Computed values

Within SevenNet-l3i5 (machine-learned potential), SrMgAgSn2 (I-4m2) (-3% uniaxial strain along [001]) (remark: without LO-TO splitting) is found to have a highest zone-center phonon frequency of 207 cm-1.
Within r²SCAN, Al6P3AsSb2 (P3m1) ([0001] axis strained uniaxially by -0.5%) is found to have a mean transverse strain of 0.099 %.
Na2LiInBr2Cl4 (P1) ([100] axis strained uniaxially by -1.6%) was studied in GGA-PBEsol, where its lowest optical phonon at the zone centre (negative if imaginary) equals 50.20 cm⁻¹, its mean electronic relative permittivity equals 2.914 and its long-wavelength refractive index (mean over directions) equals 1.707.
HfPt2Se5Te (P3m1) was studied in rVV10, where its calculated band gap equals 0.0 eV.
Within GGA-PBEsol, Cd4Zn3Te7 (R3m) is found to have a bulk modulus of 44 GPa.
MoIr3 (P6_3/mmc) (+1.5% equibiaxial strain in (0001), other strain components zero) was studied in r²SCAN, where its density of states within about 0.2 eV of the Fermi level equals 0.604 states/eV per atom, its energy relative to the unstrained cell equals 16.26 meV/atom and its mean in-plane stress, positive in tension equals 11.65 GPa.
orthorhombic lanthanum gallate (Pnma) ((001) in-plane biaxial strain of +1.5%) was studied in CHGNet 0.3.0+D3(BJ) (machine-learned potential), where its energy relative to the unstrained cell equals 3.685 meV/atom and its mean in-plane stress, positive in tension equals 3.178 GPa.
Within SOGGA, MgMn2NAs (Cmcm) is found to have a density of states within about 0.2 eV of the Fermi level of 0.894 states/eV per atom.
In2SbAs (P4/mmm) was studied in LDA, where its density of states within about 0.4 eV of the Fermi level equals 0.536 states/eV per atom, its highest zone-centre vibration of the computed cell equals 164.5 cm⁻¹ and its energy of mixing from InAs and InSb in the Fm-3m structure equals 45.00 meV/atom.
MgZn3S2Te2 (Amm2) was studied in HSE, where its calculated band gap equals 1.9 eV.
Within r2SCAN+SOC, Ge5SSe2Te2 (I4mm) is found to have a hole mass (harmonic mean over directions) of 0.085 m_e.
MnP-type platinum monogermanide (+3% equibiaxial strain in (001), other strain components zero) was studied in HSE12s, where its density of states within about 0.2 eV of the Fermi level equals 0.206 states/eV per atom, its energy relative to the unstrained cell equals 31.26 meV/atom and its mean in-plane stress, positive in tension equals 9.451 GPa.
Within r²SCAN, SrPdP (P-6m2) (remark: without LO-TO splitting) is found to have a highest zone-center phonon frequency of 298 cm-1.
Al4CuIr (I422) was studied in GGA-PBEsol, where its volume equals 15 Å³/atom.
ordered Cd0.4Zn0.6Te (R3m) was studied in Stillinger-Weber (force field), where its shear modulus (Hill average) equals 20.64 GPa, its Young's modulus (Hill average) equals 54.34 GPa, its elastic constant C11 equals 84.32 GPa, its elastic constant C12 equals 37.96 GPa, its elastic constant C13 equals 31.63 GPa and its elastic constant C33 equals 75.23 GPa.
Fe4Ag5 (I4/mmm) (lattice parameters set to Fe4Pt5 values) was studied in PBEsol+DMFT, where its largest lasting moment of a d shell in the paramagnet equals 2.315 μB and its largest instantaneous moment of a d shell equals 2.620 μB.
Pd10ZnAg (C2/m) was studied in MACE-MPA-0 (machine-learned potential), where its shear modulus (Hill average) equals 43.91 GPa, its Young's modulus (Hill average) equals 119.2 GPa, its Poisson's ratio (Hill average) equals 0.357, its longitudinal speed of sound in a polycrystal equals 4.240 km/s, its transverse speed of sound in a polycrystal equals 1.997 km/s and its elastic Debye temperature equals 268.1 K.
Within HLE16, AsSAt (P2_1/m) is found to have a mean electron effective mass of 0.29 m_e.
Within SevenNet-l3i5 (machine-learned potential), RbCrS2 (R3m) ((10-10) in-plane biaxial strain of -2%) (remark: without LO-TO splitting) is found to have a highest zone-center phonon frequency of 300 cm-1.
KRbNaBiF6 (F-43m) was studied in PBEsol+D3(BJ)-ATM, where its calculated band gap equals 4.8 eV.
Within PET-MAD-S 1.6 (machine-learned potential), zirconium dialuminide (ZrAl2) (P6/mmm) ([1-100] axis strained uniaxially by -4.5%) is found to have a lowest optical phonon at the zone centre (negative if imaginary) of 135.8 cm⁻¹.
Within DD-RSH-CAM+SOC, Sr2AsBr (C2/m) is found to have a calculated band gap of 2.5 eV.
Within vdW-DF3-opt1, LiZnGe (F-43m) is found to have a formation energy of 0.1 eV/atom.
Within GGA-PBEsol, PtSi2 (Cmce) (lattice parameters set to NiSi2 values) is found to have an electron-phonon coupling constant λ of 0.388 and an electrons' mean free path at 300 K of 9.230 nm.
Within r²SCAN, Ti2MoGe2 (C2/m) is found to have a volume of 16 Å³/atom.
TiIrRuAl6 (P4mm) was studied in SCAN, where its density of states within about 0.2 eV of the Fermi level equals 0.435 states/eV per atom.
Ti6Hf2NbIn3 (Cmmm) was studied in optB86b-vdW, where its density of states within about 0.4 eV of the Fermi level equals 1.284 states/eV per atom.
Sr3InO (Pm-3m) was studied in WC, where its density of states within about 0.2 eV of the Fermi level equals 0.964 states/eV per atom.
VPd2 (Cmcm) was studied in GGA-PBEsol, where its longitudinal speed of sound in a polycrystal equals 5.430 km/s, its transverse speed of sound in a polycrystal equals 2.610 km/s and its elastic Debye temperature equals 362.8 K.
HfTaAl2 (Cmmm) was studied in BEEF-vdW, where its density of states within about 0.2 eV of the Fermi level equals 0.561 states/eV per atom, its mean Fermi velocity equals 5.020 10⁵ m/s, its Drude plasma energy (mean over directions) equals 5.462 eV and its resistivity times mean free path, ρλ (mean over directions) equals 10.21 10⁻¹⁶ Ω m².
Within GGA-PBEsol, GaAl2P2As (P3m1) (+1% uniaxial strain along [11-20]) is found to have a lowest optical phonon at the zone centre (negative if imaginary) of 66.54 cm⁻¹, a mean lattice thermal conductivity at 300 K of 37.01 W/(m K), a lattice thermal conductivity across the c axis at 300 K of 41.52 W/(m K), a lattice thermal conductivity along the c axis at 300 K of 28.00 W/(m K) and a mean lattice thermal conductivity at 300 K with a single isotope of each element of 37.50 W/(m K).
W3Mo (R-3m) was studied in GGA-PBEsol, where its calculated band gap equals 0.0 eV.